Computed values

crystal & symmetry & system & theory & DOS within ~0.4 eV of E$_F$ [states/eV per atom] \\
\hline
monoclinic Sc$_4$SiAsS$_2$ & #10 & zinc atom occupying a silicon lattice site, 1 in 4 & DFT-PBEsol & 0.359 \\